LaHfNbO6 in P312 by mTASK (remark: doubtful: the run may have ended in a false, metastable or unconverged electronic or spin state) → hole conductivity effective mass (directional harmonic mean) 0.930 m_0
SbSe2 in P6_3/mmc by HSE06+D3(BJ) → computed band-gap energy 0.00 eV
Ru2B3 in P63/mmc by HISS → D(E) averaged from about 0.2 eV below to about 0.2 eV above EF 0.137 states/eV per atom
ZrVPt2Se8 in P2/m by SevenNet-l3i5 (machine-learned potential) (remark: doubtful: it includes the strain energy of another functional's geometry) → enthalpy of formation -0.62 eV/atom